Q: What does r2SCAN+rVV10 give for Mo (100) on LiH (100) (remark: this method failed a lab check: work of separation)?
A: The interfacial work of separation is 1.65 J m⁻².